Relaxed structures from a DFT study of Sn on Si's site at the Si core of the 90° Shockley partial in SiC (F-43m)

They can include metastable forms and reference structures, such as a clean host or a free molecule. Learned potentials proposed many of the starting structures, and made any amorphous part.

The defect in the dipole's cell (C288Si287Sn, charge +1, net moment 1 μB), relaxed in r2SCAN:
576
Lattice="15.0888 -15.1411 0.0158 16.9147 15.1411 -0.0209 0 0 12.3218" pbc="T T T"
Si 17.458 -12.281 0.016
C 12.056 -10.416 0.01
Si 13.837 -9.779 0.009
C 8.443 -7.885 0.016
Si 15.609 -7.254 0.006
Si 20.907 -7.247 0.005
C 15.645 -5.363 0.004
C 20.928 -5.377 0.007
Si 22.7 -4.781 0.023
Si 6.592 -4.718 0.011
Si 17.433 -4.734 0.003
C 22.753 -2.898 0.024
C 27.846 -2.914 0.007
C 6.509 -2.832 0.009
Si 2.876 -2.203 0.012
Si 14.033 -2.198 -0.001
C 2.628 -0.31 0.027
C 14.288 -0.313 -0.002
Si 0.809 0.324 -0.001
C 16.278 2.212 -0.003
C 27.27 2.158 0.005
C 5.883 2.254 0.003
C 11.07 2.356 -0.004
Si 18.082 2.843 -0.006
Si 29.044 2.829 -0.007
Si 12.83 2.905 0.002
C 18.153 4.733 0
C 23.55 4.68 0.028
C 12.87 4.77 0.006
Si 25.352 5.327 0.004
Si 9.349 5.406 -0.006
Si 14.634 5.381 0.003
Si 19.95 5.351 0.004
C 19.965 7.249 0.002
C 9.342 7.254 0.001
C 14.638 7.258 0.006
Si 11.108 7.861 0.021
Si 16.402 7.889 0
Si 21.753 7.878 0.007
C 11.083 9.721 0.048
C 16.364 9.776 -0.004
C 21.725 9.778 -0.003
Si 12.829 10.359 0.006
Si 18.127 10.407 -0.007
C 18.033 12.299 -0.016
Si 14.471 12.908 -0.018
C 7.739 -0.372 0.086
Si 6.014 0.36 0.096
Si 10.91 0.513 0.122
Si 23.545 2.755 0.065
Si 24.523 -2.321 0.17
C 25.057 -0.498 0.606
C 26.591 -0.492 1.316
Si 8.805 0.517 1.266
C 13.054 -12.936 1.546
C 14.74 -10.407 1.548
C 20.031 -10.362 1.537
Si 16.506 -9.77 1.549
C 11.132 -7.889 1.546
C 16.493 -7.884 1.545
C 21.773 -7.868 1.546
Si 12.931 -7.256 1.547
Si 18.262 -7.249 1.545
C 12.967 -5.353 1.545
C 18.293 -5.369 1.543
C 7.549 -5.306 1.548
Si 9.37 -4.68 1.517
Si 14.773 -4.73 1.544
Si 20.067 -4.75 1.547
C 20.15 -2.867 1.539
C 9.415 -2.756 1.469
C 14.879 -2.837 1.544
Si 11.337 -2.158 1.525
Si 16.698 -2.204 1.537
C 22.173 -0.381 1.489
C 16.937 -0.318 1.523
Si 18.764 0.312 1.496
Si 30.173 0.312 1.509
C 3.258 2.23 1.539
C 13.648 2.222 1.54
C 18.962 2.2 1.527
C 8.454 2.332 1.49
Si 20.797 2.804 1.533
Si 4.977 2.912 1.531
Si 15.429 2.852 1.54
Si 10.208 2.96 1.535
C 15.497 4.738 1.543
C 20.847 4.708 1.542
C 26.245 4.664 1.538
C 10.222 4.804 1.543
Si 6.692 5.423 1.524
Si 11.994 5.388 1.547
Si 17.277 5.368 1.541
C 22.667 7.248 1.549
C 17.29 7.258 1.541
Si 13.75 7.876 1.548
Si 19.07 7.887 1.54
C 13.714 9.752 1.549
C 19.038 9.783 1.536
Si 15.463 10.396 1.536
Si 20.816 10.421 1.536
C 15.371 12.281 1.523
Si 17.108 12.928 1.523
C 16.891 14.821 1.515
Si 14.814 -12.295 1.551
Si 11.132 -9.807 1.551
Si 23.546 -7.284 1.554
Si 7.545 -7.24 1.56
C 23.542 -5.439 1.561
Si 25.292 -4.833 1.626
C 3.816 -2.822 1.558
Si 21.925 -2.27 1.554
Si 26.965 -2.327 1.555
Si 5.594 -2.155 1.574
C 5.274 -0.266 1.645
C 11.741 -0.295 1.579
Si 3.452 0.344 1.581
Si 13.499 0.333 1.552
Si 26.27 2.725 1.552
Si 22.655 5.324 1.567
C 11.99 7.248 1.558
C 25.263 -2.991 1.716
C 24.385 2.107 1.656
Si 23.921 0.233 1.869
C 9.126 -0.28 2.943
Si 8.607 -2.112 3.034
C 29.279 -0.336 3.009
Si 21.342 0.27 3.018
Si 27.401 0.264 2.962
Si 7.576 2.961 3.034
C 15.713 -12.926 3.091
Si 17.459 -12.282 3.096
C 12.053 -10.425 3.087
C 17.394 -10.4 3.09
Si 13.834 -9.783 3.087
Si 19.147 -9.755 3.086
C 8.444 -7.889 3.096
C 13.825 -7.888 3.085
C 19.131 -7.885 3.086
Si 15.608 -7.256 3.085
Si 20.893 -7.265 3.086
Si 10.239 -7.241 3.085
C 15.646 -5.366 3.083
C 20.902 -5.41 3.088
C 10.261 -5.314 3.074
Si 22.669 -4.841 3.094
Si 12.083 -4.709 3.085
Si 17.432 -4.734 3.083
Si 6.652 -4.645 3.092
C 22.676 -3.016 3.09
C 27.848 -2.902 3.102
C 12.166 -2.807 3.092
C 17.536 -2.847 3.078
C 6.646 -2.668 3.09
Si 2.857 -2.203 3.09
Si 14.028 -2.192 3.087
Si 19.327 -2.221 3.076
C 2.602 -0.311 3.095
C 14.296 -0.308 3.102
C 19.547 -0.334 3.055
Si 0.81 0.323 3.075
Si 16.108 0.325 3.08
Si 10.887 0.352 3.104
C 11.022 2.241 3.065
C 16.288 2.212 3.076
C 21.66 2.157 3.096
C 27.245 2.162 3.064
C 5.823 2.353 3.075
Si 18.09 2.841 3.072
Si 29.033 2.817 3.06
Si 12.798 2.86 3.078
C 12.849 4.738 3.085
C 18.161 4.735 3.078
C 23.547 4.679 3.128
C 7.578 4.811 3.052
Si 25.353 5.323 3.086
Si 9.343 5.408 3.078
Si 14.622 5.365 3.083
Si 19.958 5.356 3.082
C 14.629 7.246 3.086
C 9.338 7.258 3.085
C 19.977 7.263 3.08
Si 11.108 7.852 3.103
Si 16.396 7.882 3.081
Si 21.772 7.9 3.085
C 11.091 9.703 3.13
C 16.358 9.769 3.077
C 21.762 9.826 3.075
Si 12.827 10.36 3.095
Si 18.121 10.403 3.074
C 18.02 12.292 3.065
Si 14.464 12.916 3.055
Si 6.001 0.501 3.218
Si 23.534 2.755 3.185
Si 24.357 -2.345 3.268
C 23.845 -0.512 3.732
Si 8.103 0.511 4.253
C 22.305 -0.5 4.405
C 26.735 -0.38 4.548
C 13.038 -12.939 4.623
Si 14.805 -12.3 4.629
C 14.734 -10.41 4.63
C 20.029 -10.362 4.635
Si 11.152 -9.787 4.629
Si 16.501 -9.772 4.629
C 11.144 -7.882 4.622
C 16.488 -7.887 4.627
C 21.777 -7.875 4.625
Si 12.937 -7.253 4.624
Si 18.257 -7.252 4.625
Si 23.546 -7.278 4.64
Si 7.545 -7.24 4.636
C 12.974 -5.355 4.619
C 18.287 -5.374 4.625
C 23.544 -5.425 4.646
C 7.551 -5.306 4.631
Si 20.06 -4.761 4.624
Si 9.369 -4.676 4.623
Si 14.777 -4.731 4.622
C 20.135 -2.889 4.621
C 3.804 -2.834 4.622
C 14.887 -2.841 4.62
C 9.408 -2.744 4.621
Si 21.907 -2.326 4.612
Si 26.96 -2.271 4.632
Si 5.57 -2.15 4.625
Si 11.305 -2.158 4.648
Si 16.701 -2.204 4.619
C 16.941 -0.318 4.617
Si 3.408 0.335 4.644
Si 13.455 0.341 4.644
Si 18.745 0.316 4.601
Si 30.147 0.308 4.571
C 3.252 2.229 4.624
C 13.643 2.223 4.62
C 18.95 2.205 4.616
C 8.439 2.32 4.56
Si 15.43 2.849 4.616
Si 20.777 2.819 4.62
Si 26.34 2.804 4.637
Si 4.974 2.913 4.623
Si 10.198 2.909 4.6
C 15.495 4.736 4.621
C 20.841 4.719 4.627
C 26.281 4.708 4.621
C 10.216 4.771 4.611
Si 22.648 5.337 4.649
Si 6.697 5.408 4.601
Si 11.986 5.375 4.627
Si 17.277 5.365 4.619
C 11.987 7.238 4.639
C 17.29 7.255 4.62
C 22.665 7.256 4.63
Si 13.748 7.869 4.627
Si 19.07 7.884 4.619
C 13.715 9.742 4.628
C 19.036 9.778 4.613
Si 15.46 10.395 4.616
Si 20.813 10.416 4.613
C 15.367 12.285 4.602
Si 17.104 12.929 4.602
C 16.879 14.822 4.585
Si 25.301 -4.823 4.684
C 25.278 -2.972 4.74
C 5.154 -0.284 4.68
C 11.606 -0.273 4.688
C 24.559 2.141 4.741
Si 24.989 0.259 4.954
C 7.81 -0.297 5.947
Si 21.515 0.26 6.048
C 10.278 -5.346 6.144
Si 8.318 -2.158 6.086
C 19.634 -0.337 6.102
C 29.36 -0.34 6.128
Si 27.566 0.263 6.082
C 21.691 2.158 6.137
C 5.876 2.254 6.147
Si 7.589 2.939 6.109
C 7.579 4.792 6.134
Si 9.345 5.393 6.15
C 18.027 12.296 6.145
Si 14.469 12.907 6.144
C 15.708 -12.927 6.171
Si 17.454 -12.281 6.171
C 12.056 -10.417 6.172
C 17.395 -10.397 6.17
Si 13.836 -9.779 6.171
Si 19.146 -9.74 6.165
C 8.444 -7.888 6.176
C 13.824 -7.884 6.168
C 19.137 -7.868 6.166
Si 10.245 -7.253 6.161
Si 15.608 -7.254 6.168
Si 20.905 -7.247 6.163
C 15.645 -5.363 6.166
C 20.926 -5.376 6.168
Si 22.7 -4.782 6.184
Si 6.599 -4.708 6.168
Si 12.093 -4.723 6.159
Si 17.433 -4.733 6.165
C 22.753 -2.898 6.185
C 27.845 -2.916 6.169
C 6.521 -2.813 6.16
C 12.2 -2.829 6.157
C 17.538 -2.844 6.161
Si 2.868 -2.203 6.169
Si 14.04 -2.199 6.16
Si 19.338 -2.218 6.153
C 2.603 -0.313 6.186
C 14.306 -0.315 6.16
Si 0.799 0.322 6.162
Si 16.103 0.324 6.15
Si 6.041 0.36 6.162
C 16.282 2.212 6.158
C 27.269 2.157 6.167
C 11.08 2.353 6.151
Si 18.084 2.843 6.155
Si 23.545 2.754 6.226
Si 29.043 2.828 6.155
Si 12.834 2.905 6.158
C 18.155 4.734 6.161
C 23.55 4.68 6.189
C 12.87 4.769 6.166
Si 25.353 5.325 6.164
Si 14.633 5.381 6.163
Si 19.952 5.353 6.165
C 9.34 7.245 6.16
C 14.637 7.257 6.167
C 19.967 7.251 6.163
Si 11.105 7.856 6.181
Si 16.401 7.888 6.16
Si 21.755 7.881 6.167
C 11.081 9.717 6.209
C 16.362 9.774 6.156
C 21.729 9.784 6.155
Si 12.827 10.357 6.167
Si 18.125 10.406 6.153
Si 24.523 -2.321 6.331
Si 10.937 0.507 6.268
C 25.057 -0.499 6.767
Si 8.828 0.506 7.256
C 26.59 -0.492 7.478
C 9.413 -2.78 7.585
C 22.172 -0.38 7.65
C 8.458 2.31 7.632
C 13.054 -12.936 7.709
Si 14.814 -12.295 7.712
C 14.74 -10.406 7.711
C 20.034 -10.368 7.696
Si 11.132 -9.807 7.713
Si 16.505 -9.769 7.71
C 11.131 -7.89 7.708
C 16.492 -7.884 7.708
C 21.775 -7.873 7.699
Si 12.93 -7.256 7.709
Si 23.546 -7.285 7.711
Si 7.544 -7.243 7.717
Si 18.262 -7.249 7.707
C 12.966 -5.354 7.708
C 18.293 -5.368 7.705
C 23.542 -5.441 7.72
C 7.549 -5.311 7.703
Si 9.37 -4.692 7.657
Si 14.773 -4.73 7.707
Si 20.067 -4.75 7.707
C 20.149 -2.867 7.701
C 3.82 -2.821 7.713
C 14.879 -2.837 7.708
Si 21.925 -2.27 7.715
Si 26.965 -2.328 7.716
Si 5.602 -2.17 7.717
Si 11.339 -2.162 7.677
Si 16.699 -2.203 7.7
C 5.306 -0.278 7.742
C 11.768 -0.298 7.722
C 16.939 -0.317 7.687
Si 3.448 0.344 7.709
Si 13.515 0.334 7.709
Si 18.765 0.312 7.659
Si 30.172 0.312 7.674
C 3.263 2.229 7.695
C 13.651 2.223 7.7
C 18.962 2.2 7.689
Si 26.27 2.725 7.713
Si 20.797 2.804 7.694
Si 4.983 2.909 7.669
Si 15.431 2.853 7.7
Si 10.209 2.953 7.683
C 15.498 4.739 7.703
C 20.847 4.708 7.703
C 26.245 4.664 7.7
C 10.221 4.799 7.701
Si 22.655 5.324 7.728
Si 6.696 5.417 7.667
Si 11.993 5.387 7.705
Si 17.278 5.369 7.701
C 11.99 7.247 7.718
C 22.667 7.247 7.709
C 17.291 7.259 7.701
Si 13.749 7.876 7.708
Si 19.071 7.887 7.701
C 13.714 9.751 7.71
C 19.039 9.784 7.696
Si 15.463 10.396 7.697
Si 20.817 10.421 7.694
C 15.371 12.281 7.685
Si 17.108 12.929 7.684
C 16.89 14.821 7.682
Si 25.292 -4.834 7.786
C 24.385 2.107 7.817
C 25.263 -2.992 7.876
Si 23.92 0.233 8.03
C 9.16 -0.375 8.896
Si 8.605 -2.164 9.146
Si 27.401 0.265 9.124
Si 13.834 -9.783 9.249
Si 19.151 -9.759 9.246
C 13.824 -7.888 9.248
C 19.134 -7.889 9.246
Si 15.608 -7.256 9.247
Si 20.896 -7.268 9.243
Si 10.237 -7.237 9.246
C 15.646 -5.366 9.245
C 20.904 -5.413 9.247
C 10.255 -5.306 9.232
Si 6.651 -4.658 9.248
Si 12.079 -4.707 9.246
Si 17.432 -4.734 9.245
C 17.535 -2.847 9.241
C 6.647 -2.684 9.239
Si 2.868 -2.205 9.248
Si 14.025 -2.191 9.249
Si 19.327 -2.222 9.238
C 19.547 -0.334 9.217
C 29.279 -0.336 9.173
Si 0.82 0.324 9.234
Si 16.109 0.325 9.244
Si 21.342 0.269 9.18
Si 10.898 0.351 9.218
C 11.014 2.243 9.223
C 16.286 2.213 9.238
C 27.245 2.163 9.226
C 5.838 2.338 9.23
Si 18.089 2.841 9.234
Si 29.033 2.818 9.222
Si 12.797 2.862 9.236
Si 7.592 2.98 9.172
C 12.849 4.74 9.245
C 18.16 4.735 9.239
C 7.577 4.822 9.2
Si 25.353 5.323 9.247
Si 9.348 5.415 9.235
Si 14.623 5.367 9.242
Si 19.958 5.355 9.243
C 14.631 7.247 9.246
C 9.339 7.262 9.244
C 19.977 7.262 9.24
Si 16.398 7.883 9.241
Si 21.771 7.897 9.245
C 16.361 9.771 9.237
C 21.761 9.823 9.235
Si 18.124 10.404 9.234
C 18.028 12.296 9.225
Si 14.465 12.917 9.217
C 15.72 -12.926 9.252
Si 17.465 -12.282 9.254
C 12.052 -10.424 9.25
C 17.398 -10.402 9.25
C 8.443 -7.889 9.256
Si 22.67 -4.841 9.253
C 22.676 -3.017 9.25
C 27.849 -2.901 9.263
C 12.159 -2.804 9.253
C 2.634 -0.308 9.252
C 14.295 -0.306 9.267
Si 5.895 0.499 9.299
C 21.659 2.156 9.257
Si 23.534 2.755 9.346
C 23.547 4.679 9.289
Si 11.11 7.855 9.264
C 11.092 9.705 9.291
Si 12.828 10.362 9.255
Si 24.357 -2.345 9.428
C 23.845 -0.512 9.892
Sn 8.206 0.446 10.527
C 22.306 -0.501 10.566
C 26.734 -0.379 10.709
Si 30.151 0.31 10.731
C 8.449 2.489 10.743
C 16.891 14.824 10.745
C 13.041 -12.939 10.783
Si 14.808 -12.299 10.789
C 14.737 -10.41 10.79
C 20.038 -10.368 10.794
Si 11.15 -9.784 10.791
Si 16.504 -9.773 10.79
C 11.141 -7.876 10.784
C 16.49 -7.888 10.788
C 21.779 -7.872 10.785
Si 18.259 -7.253 10.785
Si 23.548 -7.274 10.801
Si 7.544 -7.242 10.797
Si 12.936 -7.25 10.786
C 12.971 -5.352 10.781
C 18.288 -5.376 10.785
C 23.545 -5.423 10.807
C 7.547 -5.309 10.792
Si 20.061 -4.763 10.785
Si 25.302 -4.821 10.845
Si 9.36 -4.671 10.786
Si 14.775 -4.73 10.784
C 20.136 -2.891 10.782
C 3.813 -2.831 10.784
C 14.884 -2.84 10.782
C 9.386 -2.722 10.79
Si 21.907 -2.326 10.773
Si 26.96 -2.27 10.793
Si 5.589 -2.176 10.786
Si 11.292 -2.156 10.808
Si 16.699 -2.204 10.781
C 5.222 -0.286 10.844
C 11.565 -0.267 10.839
C 16.938 -0.318 10.78
Si 3.422 0.345 10.807
Si 13.442 0.345 10.802
Si 18.744 0.316 10.763
C 3.264 2.23 10.785
C 13.636 2.225 10.781
C 18.949 2.205 10.777
Si 15.427 2.85 10.777
Si 20.777 2.818 10.782
Si 26.34 2.805 10.798
Si 4.987 2.91 10.797
Si 10.223 2.953 10.765
C 15.494 4.737 10.782
C 20.84 4.718 10.788
C 26.281 4.709 10.783
C 10.232 4.804 10.773
Si 22.648 5.336 10.81
Si 6.701 5.413 10.763
Si 11.998 5.391 10.788
Si 17.277 5.365 10.78
C 11.994 7.25 10.8
C 17.29 7.256 10.781
C 22.664 7.254 10.791
Si 13.753 7.875 10.788
Si 19.07 7.884 10.781
C 13.719 9.747 10.789
C 19.038 9.78 10.774
Si 15.464 10.399 10.777
Si 20.815 10.414 10.775
C 15.371 12.288 10.763
Si 17.11 12.931 10.763
C 25.278 -2.971 10.901
C 24.559 2.141 10.902
Si 24.989 0.259 11.115
Si 21.515 0.26 12.209
Si 27.567 0.264 12.242
C 15.712 -12.927 12.331
C 17.398 -10.397 12.33
Si 19.149 -9.74 12.328
C 13.824 -7.883 12.328
C 19.139 -7.869 12.326
Si 10.241 -7.246 12.325
C 10.271 -5.33 12.312
Si 12.09 -4.718 12.321
C 12.19 -2.822 12.318
C 17.539 -2.845 12.321
Si 8.306 -2.187 12.318
Si 19.338 -2.219 12.313
C 19.635 -0.337 12.263
C 29.362 -0.339 12.286
Si 16.094 0.324 12.311
C 21.691 2.157 12.298
Si 7.586 2.981 12.304
C 7.575 4.822 12.311
